formula & space group & case & theory & result \\
\hline
Ir5Ta3Sc2 & Cmcm & - & r²SCAN & E_form -0.7 eV per atom \\
Hf6O14 & P-1 & - & r2SCAN+rVV10 & atomic volume 12 Å3/atom \\
LaRuF7 & P21/c & no spin & r2SCAN+rVV10 & atomic volume 13 Å3/atom \\
Pt2HgCd & P4/mmm & - & r²SCAN & modulus of rigidity 45 GPa; elastic modulus 125 GPa \\